Simulation summary

| crystal | space group | system | functional | remark | result |
|---|---|---|---|---|---|
| Nb₄Ru₄C₃N | No. 107 | - | r2SCAN+SOC | - | density of states within about 0.4 eV of the Fermi level 0.604 states/eV per atom |
| Sc5BiSe4 | Immm | neutral Se vacancy (site 2 of 2), 30-atom cell | SOGGA11 | - | density of states within about 0.4 eV of the Fermi level 0.600 states/eV per atom |
| MnFe₃B₄ | No. 25 | - | HSE12 | - | density of states within about 0.4 eV of the Fermi level 0.193 states/eV per atom; spin polarisation near the Fermi level -30.80 %; largest spin moment on one atom 2.972 μB |
| NbVMnSe₄ | No. 1 | Te on the Se site (Te_Se) (next to 1 Mn, 1 Nb and 2 V), 1 in every 16 substituted | DFT (PBEsol) | - | density of states within about 0.4 eV of the Fermi level 0.572 states/eV per atom; spin polarisation near the Fermi level 1.44 %; net spin moment of the cell 0.591 μB; largest spin moment on one atom 3.672 μB |
| Zr₇P₄ | No. 2 | Se on the P site (Se_P) (site 4 of 4), 1 in every 16 substituted | DFT (PBEsol) | - | density of states within about 0.4 eV of the Fermi level 0.676 states/eV per atom |
| Yb₄Rh₇As₆ | No. 229 | neutral Yb vacancy (V_Yb), 34 atoms/cell | DFT (r2SCAN) | 4f moments left out | density of states within about 0.4 eV of the Fermi level 0.406 states/eV per atom; largest spin moment on one atom 0.000 μB |
| Hf₃FePt₁₂ | No. 123 | - | DFT (r2SCAN) | - | density of states within about 0.4 eV of the Fermi level 0.388 states/eV per atom; spin polarisation near the Fermi level -24.37 %; largest spin moment on one atom 3.707 μB |
| Ti₂RuNi₂Al₅ | No. 123 | Ga on the Al site (Ga_Al) (13-fold site), 1 in every 20 substituted | BEEF-vdW | - | density of states within about 0.4 eV of the Fermi level 0.614 states/eV per atom |
| LaCuO₃ | No. 167 | - | r2SCAN+SOC | - | density of states within about 0.4 eV of the Fermi level 0.241 states/eV per atom |
| FeRh₄ZnIn₂ | No. 123 | neutral Rh vacancy (V_Rh), 32 atoms/cell | DFT (r2SCAN) | - | density of states within about 0.4 eV of the Fermi level 0.339 states/eV per atom; spin polarisation near the Fermi level -24.64 %; net spin moment of the cell 17.24 μB; largest spin moment on one atom 3.485 μB |
| Au₇Ag₆ | No. 166 | Pb on the Ag site (Pb_Ag) (16-fold site), 1 in every 24 substituted | r2SCAN+rVV10 | - | density of states within about 0.4 eV of the Fermi level 0.258 states/eV per atom |
| Pd₁₆Al₁₅Ir | No. 146 | - | HISS | - | density of states within about 0.4 eV of the Fermi level 0.301 states/eV per atom |
| Cu₂C₃S₃ | No. 2 | - | revTPSS | doubtful: the average over energy may be far from the value at the Fermi level itself, and can even change the other way | density of states within about 0.4 eV of the Fermi level 0.215 states/eV per atom |
| ordered ScZrFeSi₁.₅Ge₀.₅ | No. 8 | - | hybrid DFT (HSE06) | - | density of states within about 0.4 eV of the Fermi level 0.434 states/eV per atom; energy of mixing from ScZrFeGe2 and ScZrFeSi2 in the C2/m structure 18.11 meV/atom |
| Ti2WSeTe5 | Cm | - | DFT (r2SCAN) | - | density of states within about 0.4 eV of the Fermi level 0.685 states/eV per atom |
| La₃Pt₄Ga₄ | No. 12 | - | HISS | - | density of states within about 0.4 eV of the Fermi level 0.382 states/eV per atom |